VN2F4 (P2/m) was studied in r2SCAN+U+rVV10, where its B_0 equals 16 GPa.

MgTeO4 (P2/c) was studied in DFT (r2SCAN), where its B_0 equals 141 GPa.